DFT results

SCAN predicts that Li at an interstitial site in Ba<sub>3</sub>Zr<sub>2</sub>O<sub>7</sub> (space group I4/mmm) has a volume that one added Li atom takes up of 8.4 Å³ and a change of the cell's net moment with one Li atom added of 0.00 μB.
DFT-r2SCAN gives Li at an interstitial site in Zn<sub>2</sub>SiO<sub>4</sub> phase IV a volume that one added Li atom takes up of 11.7 Å³ and a change of the cell's net moment with one Li atom added of 0.00 μB.
DFT-r2SCAN predicts that Li at an interstitial site in Cr<sub>5</sub>N<sub>6</sub> (space group P6<sub>3</sub>/mcm) has a volume that one added Li atom takes up of 5.2 Å³ and a change of the cell's net moment with one Li atom added of 0.03 μB.
DFT-r2SCAN gives Li at an interstitial site in Ca<sub>2</sub>Zr<sub>3</sub>O<sub>8</sub> (space group C2/m) a volume that one added Li atom takes up of 1.7 Å³ and a change of the cell's net moment with one Li atom added of 0.00 μB.
DFT-r2SCAN gives Li at an interstitial site in beta-NaFeO2-type MgSnN<sub>2</sub> a volume that one added Li atom takes up of 9.3 Å³ and a change of the cell's net moment with one Li atom added of 0.00 μB.
DFT-r2SCAN gives interstitial Li in Gd2Ru2O7 (space group Fd-3m) a volume that one added Li atom takes up of 5.6 Å³ and a change of the cell's net moment with one Li atom added of 0.00 μB.
DFT-r2SCAN gives Li at an interstitial site in Ca<sub>2</sub>Ti<sub>3</sub>O<sub>8</sub> (space group C2/m) a volume that one added Li atom takes up of 5.0 Å³ and a change of the cell's net moment with one Li atom added of 0.00 μB.
DFT-r2SCAN predicts that interstitial Li in Ruddlesden-Popper Ba2ZrO4 (space group I4/mmm) has a volume that one added Li atom takes up of 2.8 Å³ and a change of the cell's net moment with one Li atom added of 0.00 μB.
DFT-r2SCAN predicts that Li at an interstitial site in Al<sub>8</sub>Ge (space group I4/mmm) has a volume that one added Li atom takes up of 34.9 Å³ and a change of the cell's net moment with one Li atom added of 0.00 μB.
DFT-r2SCAN predicts that Li at an interstitial site in MgAl<sub>6</sub>O<sub>10</sub> (space group Cm) has a volume that one added Li atom takes up of 7.8 Å³ and a change of the cell's net moment with one Li atom added of 0.00 μB.